Compound; Space group; Theory; Computed bandgap energy [eV]
Ta3Ir4Al2Sb3; P-43m; DD-RSH-CAM with spin-orbit coupling; 0.84